Simulation summary

Calculations on the calcium-scandium pair (CaGa–ScGa) in alpha-gallium nitride (charge +1, spin 1, about Cs symmetry, nucleus: Ga with 4 N at 1.91 to 1.99 Å, 1.99 Å from the atom with the most spin, mean of 2 alike) with PBEsol on HSE06 geometries (remark: the isotropic part lacks core polarization) yield an A_iso(⁶⁹Ga) of -28.6 MHz and an anisotropic part (A∥ − a_iso)/2 of the ⁶⁹Ga hyperfine interaction of 0.80 MHz.